According to r2SCAN-L, tetragonal MgLa2GaN (space group No. 123) has a formation energy of -0.84 eV/atom.
At the DFT (r2SCAN) level, cubic Hf3InB (space group No. 221) shows a formation energy of -0.45 eV/atom.
According to hybrid DFT (HSE06), Hf2Zr2As (space group P-3m1) has a formation energy of -0.35 eV/atom.
According to PET-OMAD-S (machine-learned potential), monoclinic InGa2NAs2 (space group No. 8) has a formation energy of -0.15 eV/atom.
According to DFT-PBEsol, AlSb2O4Br (space group P4/mmm) has a formation energy of -1.66 eV/atom.
According to hybrid DFT (HSE06), ZrAuIn (space group F-43m) (remark: doubtful: it includes the strain energy of another functional's geometry) has a formation energy of -0.57 eV/atom.
At the DFT-PBEsol level, tetragonal Ba4ZnAu (space group No. 123) shows a formation energy of -0.21 eV/atom.
According to PBEsol+D3(BJ), monoclinic CsAuClF2 (space group No. 12) has a formation energy of -1.48 eV/atom.
According to rev-vdW-DF2, rhombohedral BS (space group No. 160) has a formation energy of -0.51 eV/atom.
According to DFT (r2SCAN), monoclinic ScSbSe3 (space group No. 11) has a formation energy of -1.10 eV/atom.
At the SevenNet-0+D3(BJ) (machine-learned potential) level, CsHg4P2As (space group P4/mmm) shows a formation energy of 0.07 eV/atom.
At the RPA@r2SCAN level, MgCdO2 (space group R3m) shows a formation energy of -2.01 eV/atom.
At the DFT (LDA) level, rhombohedral MoCu2 (space group No. 166) (remark: doubtful: it includes the strain energy of another functional's geometry) shows a formation energy of 0.29 eV/atom.
At the DFT (r2SCAN) level, monoclinic Na2HfO3 (space group No. 15) (remark: doubtful: two programs disagree under PBEsol) shows a formation energy of -2.75 eV/atom.
At the DFT (LDA) level, monoclinic Nb2MoS5Se (space group No. 8) (remark: doubtful: it includes the strain energy of another functional's geometry) shows a formation energy of -1.28 eV/atom.
In experiments on NiSc (phase not stated), the formation enthalpy is -89.3 kJ/mol (298 K, high temperature calorimetry). At the DFT-PBEsol level, NiSc (space group Cmcm) shows a formation energy of -0.48 eV/atom.